First-principles data

At the r²SCAN level, calcium manganese zinc phosphide (CaMnZnP) in P4/nmm shows a nearest neighbours (Mn–P) of 2.41 Å, a nearest neighbours (Zn–Zn) of 2.69 Å and a nearest neighbours (Ca–P) of 3.01 Å.

According to r²SCAN, Y₅Mg₄Ga intermetallic in P4/mmm has a nearest neighbours (Y–Ga) of 3.13 Å and a nearest neighbours (Y–Mg) of 3.27 Å.

At the r2SCAN+rVV10 level, cesium silver iodide (Cs₅AgI₄) in I4/mmm shows a nearest neighbours (Cs–Ag) of 3.77 Å and a nearest neighbours (Cs–I) of 3.82 Å.

According to r²SCAN, ordered SrPt₂In₀.₅Ga₁.₅ in P-4m2 has a nearest neighbours (Pt–Ga) of 2.50 Å, a nearest neighbours (Pt–In) of 2.67 Å and a nearest neighbours (Sr–Pt) of 3.33 Å.

According to r2SCAN+rVV10, magnesium antimonide (Mg₃Sb₂) in R-3c has a nearest neighbours (Mg–Sb) of 2.83 Å.

According to r²SCAN, CaCu2BS4 in I-42m has a nearest neighbours (B–S) of 1.92 Å, a nearest neighbours (Cu–S) of 2.32 Å and a nearest neighbours (Ca–S) of 2.88 Å.

According to r²SCAN, magnesium antimonide (Mg₅Sb₄) in Cmce has a nearest neighbours (Mg–Sb) of 2.90 Å.

At the r²SCAN level, SrIrIn₄ intermetallic in Pmma shows a nearest neighbours (Ir–In) of 2.62 Å and a nearest neighbours (Sr–Ir) of 3.20 Å.

According to r²SCAN, HfTa₄Ru₅ intermetallic in P4/mmm has a nearest neighbours (Ta–Ru) of 2.70 Å and a nearest neighbours (Hf–Ru) of 2.81 Å.

At the r2SCAN+rVV10 level, La₄Te₃S₄ in C2/m shows a nearest neighbours (Te–Te) of 2.81 Å, a nearest neighbours (La–S) of 2.83 Å and a nearest neighbours (La–Te) of 3.25 Å.

According to r2SCAN+U, Sr4YTi5O15 in C2/m has a nearest neighbours (Ti–O) of 1.93 Å, a nearest neighbours (Y–O) of 2.63 Å and a nearest neighbours (Sr–O) of 2.71 Å.

At the r²SCAN level, La5FeAg2 in Pbam shows a nearest neighbours (La–Fe) of 2.45 Å and a nearest neighbours (La–Ag) of 3.19 Å.

At the r²SCAN level, Fe3Ge in Pmmn shows a nearest neighbours (Fe–Fe) of 2.44 Å and a nearest neighbours (Fe–Ge) of 2.53 Å.

According to r²SCAN, Ru3Rh in P-6m2 has a nearest neighbours (Ru–Ru) of 2.61 Å and a nearest neighbours (Ru–Rh) of 2.69 Å.

According to r²SCAN, HoPtAl intermetallic in Pnma has a nearest neighbours (Pt–Al) of 2.58 Å and a nearest neighbours (Ho–Pt) of 2.83 Å.

At the r²SCAN level, CaCuSn3 in Cmmm shows a nearest neighbours (Cu–Sn) of 2.50 Å and a nearest neighbours (Ca–Sn) of 3.41 Å.